Q: What does MACE-MPA-0+D3(BJ) (machine-learned potential) give for trigonal ordered Ge<sub>0.25</sub>Si<sub>0.75</sub>O<sub>2</sub> (space group No. 150) (P321 chemical order, 50% hetero-pairs)?
A: The energy relative to the P3 order is -0.062 meV/atom.